Simulation summary

Ga$_{4}$NP$_{2}$As [#8], (010) surface plane, 9.3 Å thin film by LDA (remark: doubtful: it includes the strain energy of another functional's geometry) => surface formation energy 0.78 J/m2
WCo2Pt [I-4m2], (100) surface, 7.3 Å film by PBEsol => surface formation energy 3.19 J/m2
PbCa [#123], (110) surface plane, 15.1 Å thin film by r2SCAN+SOC (remark: doubtful: it includes the strain energy of another functional's geometry) => surface formation energy 0.49 J/m2
AgPdCa$_{4}$ [#124], (101) surface plane, 9.5 Å thin film by HSE06 (remark: doubtful: it includes the strain energy of another functional's geometry) => surface formation energy 0.53 J/m2
VNbO$_{5}$ [#129], (100) surface plane, 16.9 Å thin film by r2SCAN => surface formation energy 0.77 J/m2
NiSc$_{2}$As [#38], (010) surface plane, 5.5 Å thin film by r2SCAN => surface formation energy 1.74 J/m2
A15 Cr, (001) surface plane, 10.7 Å thin film by LDA (remark: doubtful: it includes the strain energy of another functional's geometry) => surface formation energy 3.92 J/m2; vs measured: Cr (Im-3m): mean surface energy 2.3 J/m² (solid at melting point)
scheelite-type VLuO$_{4}$, (101) surface plane, 9.0 Å thin film by r2SCAN+rVV10 => surface formation energy 1.35 J/m2